Simulation summary

Crystal & Case & Theory & Remark & Core-level Zn 2p3/2 binding-energy shift (relative to the substrate's own line) [eV] & Initial-state part of the Zn 2p3/2 shift (relative to the substrate's own line) [eV] \\
\hline
ZnO(0001) (wurtzite, hydroxylated, 5.6 bridging OH/nm²) & surface Zn atom (bonded to 4 O; 1.3 Å below the adsorbate-free surface's top heavy atom) beside the adsorbed product of the step O-H* + GaCl3 → O-GaCl2* + HCl, coverage 0.92 per nm² & r2SCAN ΔSCF on r2SCAN+rVV10 geometries & its lab check passed, but had no case like this; the slab has an unscreened polarization field; the slab's own field lowers the top's lines by roughly 0.2 eV against the substrate's; the product may have lower forms & 0.69 & 0.48 \\